Simulation summary

formula, system, theory, Al-O distance (bond that the reaction forms) [Å], Al-O Mayer bond order (bond that the reaction forms)
intermediate of the gas-phase ligand exchange Cu(acac)2 + AlH3 → CuH(acac) + AlH2(acac), "doublet, with both the old and the new bonds; acac: acetylacetonate", ωB97X-D3(BJ), 1.83, 0.68